Task: estimate the PBEsol result for a (001) film of ZnPt (roughly 7 Å in thickness, outermost Pt sites occupied by Al) (remark: doubtful).
Answer: DOS near EF (about ±0.2 eV) 0.342 states/eV per atom

Task: estimate the PBEsol result for a neutral P vacancy in Al3PAs2 (P3m1) (under +1.2% of biaxial strain in the (0001) plane ({111} on the underlying cubic axes), 24-atom cell) (remark: doubtful: the moment doesn't fit the electron count, so bands are partly filled on this k-mesh).
Answer: net magnetic moment of the simulation cell (spin only) 0.778 μB and maximum site-projected spin moment 0.049 μB